PBEsol (partly with r2SCAN force constants) + T-matrix and Boltzmann transport gives a Cu dopant on a C site (CuC) in 4H-SiC (space group P6₃mc, No. 186) (4H polytype, quasi-cubic C site, charge q = 0, spin moment 3 μB, isotropic average) (remark: the same calculation in r2SCAN missed its lab check; leaves out scattering by the defect's spin or reorientation; from a small supercell, whose images affect the defect strongly) a defect concentration for a 10% reduction in lattice thermal conductivity at room temperature of 1.3e+18 cm^-3 and a defect concentration for a 50% reduction in lattice thermal conductivity at room temperature of 4.2e+19 cm^-3.